Compound & Symmetry & Case & Theory & Volume per atom [Å³ per atom] \\
\hline
AsIn$_4$P$_3$ & Cm, No. 8 & -1% isotropic strain within the (010) plane & PBEsol & 25.7 \\